DFT results

Within ωB97M-V//ωB97X-D3(BJ), gaseous TiCl3(Me-amd) (name: trichloro(N,N'-dimethylacetamidinato)titanium) is found to have a N 2p share of the orbital emptied by vertical ionization of 77 %, a H 1s share of the orbital emptied by vertical ionization of 9 %, a Cl 3p share of the orbital emptied by vertical ionization of 6 % and a root-mean-square radius of the orbital emptied by vertical ionization of 1.9 Å.